MACE-MPA-0 (machine-learned potential) gives Fe substituting for Cu (next to 3 Ca and 6 Mg) in CaMgCu (space group P31m) (1 in 18) an energy of substitution of 1.4 eV.

HSE06 hybrid DFT predicts that B1 C1 Ru1 (space group Amm2) has a calculated VBM–CBM gap of 0.0 eV.

r2SCAN meta-GGA gives the Fe1 P1 Se1 (001) surface (space group P21/c) (7.9-Å-thick slab) an E_vac − EF of 4.9 eV.

HSE06 hybrid DFT gives a neutral tellurium-on-gallium antisite (next to 3 Se and 1 Te) in Ga2 Se2 Te1 (space group Cc) (supercell of 40 atoms) a calculated ε(lowest unoccupied) − ε(highest occupied) of 0.826 eV, a net spin magnetic moment per cell of 1 μ_B and a highest spin magnetic moment among all atomic sites of 0.274 μ_B.